Calculated properties

Task: estimate the vdW-DF3-opt1 result for Cu8Ge (I4/mmm) (remark: doubtful: it includes the strain energy of another functional's geometry).
Answer: enthalpy of formation 0.0 eV atom⁻¹

Q: What does LDA give for Cl substituting for O (next to 2 Cu) in Ca2CuO3 (Immm) (1 in 15)?
A: The density of states within about 0.4 eV of the Fermi energy is 0.160 states/eV per atom.

Task: estimate the LDA result for the (001) facet of rocksalt yttrium monosulfide (Fm3̄m, cubic) (d_slab = 16.4 Å).
Answer: density of states within about 0.2 eV of the Fermi energy 0.396 states/eV per atom

Task: estimate the PBEsol result for Co4AgSe8 (F-43m).
Answer: incompressibility 67 GPa